Calculated properties

formula, symmetry, system, functional, result, measured
AgBiS2, "C2/c, No. 15", -, DFT-HSE06, calculated least direct gap 1.89 eV; calculated band gap with spin-orbit coupling 1.39 eV, AgBiS2 (phase not stated): band gap = 0.9 eV (reflectivity)
CsGe2Br5(10-1), "P1, No. 1", -, r²SCAN+rVV10, surface energy 0.2 J/m2, -
Ti3Cu5ZnIn, "R3m, No. 160", -, DFT-r2SCAN, bulk modulus 138 GPa, -
Cu2Ga2Se3S, C2, -, Boltzmann equation in r²SCAN, "share of the lattice thermal conductivity that is tunnelling between modes at 300 K by the Boltzmann equation in r2SCAN 1.42 %; ratio of the best direction's lattice thermal conductivity to the worst's at 300 K by the Boltzmann equation in r2SCAN 1.11; lattice thermal conductivity in its worst direction at 300 K by the Boltzmann equation in r2SCAN 6.71 W/(m K); mean width of the phonons, as a share of their frequency, at 300 K by the Boltzmann equation in r2SCAN 2.14 %; mean lattice thermal conductivity at 300 K by the Boltzmann equation in r2SCAN 7.00 W/(m K)", -
PtTe4, "C2/m, No. 12", -, r²SCAN+rVV10, volume 27 Å³/atom, -
LiOsPt, P3m1, -, DFT-r2SCAN, phonon-limited resistivity at 300 K along the best direction 5.23 μΩ cm; ratio of the highest to the lowest resistivity by direction 34.03; phonon-limited resistivity at 77 K by Ziman's formula in r2SCAN 1.19 μΩ cm; rise of the phonon-limited resistivity with temperature at 300 K in r2SCAN 0.364 % per K; Drude lifetime of the electrons at 300 K in r2SCAN 16.2 fs; plasma energy in r2SCAN 6.24 eV, -
CsPrMgCd2S5, P3m1, carriers: electrons, "full matrix elements in PBEsol, on HSE06's bands", electron mobility from full matrix elements 130 cm²/(V s), -
ZnSnO2F2, "Pmmm, No. 47", -, DFT-HSE06, calculated least direct gap 3.29 eV, -
WReB4, "Pmma, No. 51", -, DFT-r2SCAN, reflectance at 58.4 nm by TDDFT 51.2 %; reflectance at 30.4 nm by TDDFT 0.66 %; depth of absorption at 58.4 nm by TDDFT 5.5 nm; depth of absorption at 30.4 nm by TDDFT 30.4 nm, -
Cd2PI, "Pna21, No. 33", -, DFT-r2SCAN, calculated band gap 1.7 eV, -
pyrite-type MgTe2, Pa-3, -, r²SCAN+rVV10, formation energy -0.7 eV/atom, -
Ni4SiB, P4/nbm, "(112) surface, no spin", DFT-r2SCAN, surface energy 2.1 J/m2, -
YTa2O5N, Pc, -, HSEsol, volume 12 Å³/atom, -
CsCuScTe3, Cmcm, -, optB86b-vdW, magnetic moment 0.0 μB/atom, -
NbVO4, "I41md, No. 109", -, DFT-r2SCAN, lowest optical vibration at Γ 69 cm⁻¹, -
AgCuAl2Se4, "I-42m, No. 121", -, "strained cells' levels (r²SCAN, without spin-orbit coupling)", electrons' deformation potential 5.6 eV, -